DFT (r2SCAN) run on RbAu2PS4 [I222], on the lattice of RbAu2PSe4 finished: frequency of the lowest Γ-point optical mode (negative values denote imaginary frequencies) = 20.42 cm^-1
DFT (r2SCAN) run on Fe3Al [Fm-3m], +3.6% biaxial strain in the (111) plane, other dimensions held finished: frequency of the lowest Γ-point optical mode (negative values denote imaginary frequencies) = 166.0 cm^-1
DFT (PBEsol) run on Ag2CdSiTe4 [I-42m, No. 121] finished: frequency of the lowest Γ-point optical mode (negative values denote imaginary frequencies) = 27.76 cm^-1
DFT (PBEsol) run on NaTbO2 [I4_1/amd, No. 141], +0.5% equibiaxial strain in (001) finished: frequency of the lowest Γ-point optical mode (negative values denote imaginary frequencies) = 83.38 cm^-1
PET-MAD-S 1.6 (machine-learned potential) run on V5W3 [Cmmm, No. 65] finished: frequency of the lowest Γ-point optical mode (negative values denote imaginary frequencies) = 127.4 cm^-1
PET-OMat-S (machine-learned potential) run on ordered MoSn1.5Ge0.5 [Fmm2, No. 42] finished: frequency of the lowest Γ-point optical mode (negative values denote imaginary frequencies) = 105.8 cm^-1
DFT (PBEsol) run on LaCoNiP2 [I-4m2, No. 119], biaxially strained by +2% in the (001) plane, cell otherwise fixed finished: frequency of the lowest Γ-point optical mode (negative values denote imaginary frequencies) = 109.9 cm^-1
MACE-MPA-0 (machine-learned potential) run on MgSn2Te3 [P-3m1] finished: frequency of the lowest Γ-point optical mode (negative values denote imaginary frequencies) = 39.40 cm^-1